## IrNiO4, (010)-oriented slab, about 12 Å thick ({110} on the underlying tetragonal axes), with N for the outermost O
DFT-PBEsol results
remark: doubtful
net magnetic moment μ: 0.20 Bohr magnetons per atom

## Nb4CrFeB4 (space group P4/m)
DFT (r2SCAN) results
net magnetic moment μ: 0.20 Bohr magnetons per atom

## MnPdPtO6 (space group P312)
LDA+U results
net magnetic moment μ: 0.33 Bohr magnetons per atom

## Co3Al (space group Fm-3m), (110) face, 4.0 Å film
WC results
net magnetic moment μ: 1.03 Bohr magnetons per atom

## TiNb5W2Co4 (space group I4/mmm)
HSEsol results
net magnetic moment μ: 0.48 Bohr magnetons per atom

## VFe3 (space group Fmmm)
DFT (r2SCAN) results
remark: doubtful
net magnetic moment μ: 1.47 Bohr magnetons per atom

## YRuO3 (space group Pnma), (100) face, 11.6 Å film
DFT-PBEsol results
net magnetic moment μ: 0.00 Bohr magnetons per atom

## FeRuZn6 (space group Cmcm)
HSE12s results
remark: not the ground state
net magnetic moment μ: 0.41 Bohr magnetons per atom